Task: estimate the PBE0 result for a neutral I-on-Na antisite (site 1 of 2) in RbNa4I5 (C2/m) (30-atom cell) (remark: doubtful).
Answer: calculated largest spacing between adjacent energy levels near the Fermi level 3.070 eV

Task: estimate the r2SCAN result for a neutral Sn vacancy in Zn3Sn2O7 (Cmc21) (48-atom cell).
Answer: calculated largest spacing between adjacent energy levels near the Fermi level 1.075 eV and calculated energy separation between the highest filled and lowest empty states 0.372 eV

Task: estimate the PBEsol result for indium replacing aluminum in Ga2AlNP2 (I-4m2) (1/5 substitution).
Answer: calculated largest spacing between adjacent energy levels near the Fermi level 0.508 eV and calculated energy separation between the highest filled and lowest empty states 0.508 eV

Q: What does ωB97X give for a neutral S-on-Se antisite (site 3 of 4) in SnGe2SSe2 (P1) (36-atom cell) (remark: doubtful)?
A: The calculated largest spacing between adjacent energy levels near the Fermi level is 4.097 eV and the calculated energy separation between the highest filled and lowest empty states is 4.097 eV.

Task: estimate the r2SCAN+rVV10 result for tin replacing silicon in Ag2SiS3 (Cmc2_1) (1/6 substitution).
Answer: calculated largest spacing between adjacent energy levels near the Fermi level 1.236 eV and calculated energy separation between the highest filled and lowest empty states 1.236 eV

Q: What does HISS give for Sb2Se2Te (R3m)?
A: The calculated largest spacing between adjacent energy levels near the Fermi level is 0.688 eV and the calculated energy separation between the highest filled and lowest empty states is 0.688 eV.

Q: What does MS2 give for zinc-blende boron phosphide (F-43m)?
A: The calculated largest spacing between adjacent energy levels near the Fermi level is 1.697 eV and the calculated energy separation between the highest filled and lowest empty states is 1.697 eV.
In the lab, it shows a band gap of 2.0 eV (zinc blende).

Task: estimate the SCAN result for a neutral aluminum-on-gallium antisite (site 2 of 2) in Ga4Al3Sb7 (P1) (28 atoms per supercell).
Answer: calculated largest spacing between adjacent energy levels near the Fermi level 0.811 eV and calculated energy separation between the highest filled and lowest empty states 0.811 eV